Cs4RuO4 in I4/m, (001) surface, 8.8 Å film | HSE06 (remark: not the ground state) | surface energy per unit area 0.18 J/m^2
LaCuPdSb2 in Cmme, Bi(Sb) defect (4-fold site), 1 in 12 | HISS | N(E) within ~0.4 eV of E_F 0.280 states/eV per atom